compound & case & functional & remark & result \\
\hline
N vacancy near the interface of a SiO$_2$ layer on the polar faces of Al$_{0.25}$Ga$_{0.75}$N & 3.9 Å into the Al0.25Ga0.75N from interface 1, the metal face, (0001), of Al0.25Ga0.75N against SiO2, at a site bonded to 2 Al + 2 Ga & TASK & one site in one model; one charge is only metastable; includes a wider rearrangement of the stack; the same calculation in HSE06 missed its lab check & trap energy E$_T$ − E$_V$ for the +2/+1 transition, with respect to the Al$_{0.25}$Ga$_{0.75}$N valence band -0.02 eV \\
N at the O site near the Al$_{0.25}$Ga$_{0.75}$N(0001) interface with Al$_2$O$_3$ on top & 1.0 Å into amorphous Al$_2$O$_3$ from interface 1, Ga face (0001) of Al$_{0.25}$Ga$_{0.75}$N against Al$_2$O$_3$, site bonded to 2 Al + 1 Ga & r²SCAN & one site in one model; the glass itself may hold the carrier; includes a wider rearrangement of the stack; not converged with the cell's size; the same calculation in HSE06 missed its lab check & trap energy E$_T$ − E$_V$ for the +2/0 transition, with respect to the Al$_{0.25}$Ga$_{0.75}$N valence band 0.50 eV \\
H-decorated V_N near the interface between Si$_3$N$_4$ and the polar Al$_{0.25}$Ga$_{0.75}$N surfaces & 1.2 Å into amorphous Si$_3$N$_4$ from interface 1 (metal-polar Al$_{0.25}$Ga$_{0.75}$N(0001)/Si$_3$N$_4$) & HSE06 & one site in one model; one charge is only metastable; the glass itself may hold the carrier; the passivant doesn't stay bonded at the defect; its depth differs with its charge; this method missed its lab check & trap energy E$_T$ − E$_V$ for the +4/+2 transition, with respect to the Al$_{0.25}$Ga$_{0.75}$N valence band 0.61 eV; trap energy E$_T$ − E$_V$ for the +3/+2 transition, with respect to the Al$_{0.25}$Ga$_{0.75}$N valence band 0.38 eV \\